{"compound": "short-circuited Pt/o-Hf0.5Zr0.5O2/Pt heterostructure (polar Pca2_1 phase, all layers (111)-oriented)", "system": "6 cation planes thick, ordered alloy, fcc Pt strained to fit the film, abrupt single-domain model, polarization counted from cubic fluorite, with Al in place of all the outermost cations and 1/2 O removed for each outermost cation at its top interface", "method": "PBEsol on r²SCAN+rVV10 geometries", "remark": "not checked against measurements; an electrode reconstructed; such voltages were far off in lab checks, mostly with the wrong sign", "built-in voltage (top electron barrier minus bottom, at zero displacement field) [V]": 0.23}